{"formula": "trigonal C2Si(11-20) surface", "sg": "P3m1, no. 156", "case": "slab thickness = 4.4 Å", "xc": "PBE", "work function [eV]": 4.94}
{"formula": "TiAl2", "case": "slab cut parallel to the (001) plane, approx. thickness 12 Å, Ge instead of the outermost Al", "xc": "PBE", "work function [eV]": 3.80}